Calculations on the (110) CrMn2Si surface in Fm-3m (film thickness 5.9 Å) with SevenNet-l3i5 (machine-learned potential) yield a surface energy σ of 2.25 J/m².

With HSE06, we obtain for the (100) Zn2SiF8 surface in C2/m (film thickness 8.7 Å) a surface energy σ of 0.50 J/m².

Calculations on a (111)-oriented surface of tellurium (Te) in Pm-3m (film thickness 10.9 Å) with HSE06 (remark: doubtful: it includes the strain energy of another functional's geometry) yield a surface energy σ of 0.19 J/m².

With HSE06, we obtain for the (10-11) ilmenite zinc tin trioxide surface (film thickness 13.1 Å) a surface energy σ of 1.71 J/m².

With HSE06, we obtain for the (100) surface of Ti3TaW4 in Cmm2 (4.7 Å film) (remark: doubtful: it includes the strain energy of another functional's geometry) a surface energy σ of 2.92 J/m².

With PBEsol, we obtain for the (110) CoNi2 surface in C2/c (film thickness 10.6 Å) a surface energy σ of 2.94 J/m².

With MS-B86bl, we obtain for the (110) Sc2PdCu surface in P4/mmm (film thickness 9.2 Å) (remark: doubtful: it includes the strain energy of another functional's geometry) a surface energy σ of 1.28 J/m².

With HSE06, we obtain for the (10-11) SrMn2F6 surface in P-31m (film thickness 10.5 Å) a surface energy σ of 0.41 J/m².